Formula; System; Method; Remark; Result
reaction H₂O + SiF₃(OHf(OH)₃) → SiF₃(OH) + Hf(OH)₄ in aqueous solution; undissociated molecules at 1 mol/L in pure water, no explicit solvent; LC-ωPBE-D3(BJ)/SMD//B3LYP-D4; checked against only a few measurements; free-energy change ΔG from reactants to products at 25 °C 30.6 kJ mol⁻¹
a-Nb₂O₅; reaction Nb-O + HBr → Nb-Br + H-O of one molecule with one Nb-O bond, at one 2.09 Å bond picked for a low transition state, with the attacked Nb bonded to 5 O, and the leaving O to 2 Nb at an angle of 127° to the bond, before the molecule comes; r2SCAN+rVV10; a learned potential made the glass; "atoms-in-molecules (AIM) charge on the Nb undergoing attack 2.84 e; AIM charge on the departing oxygen atom -1.09 e"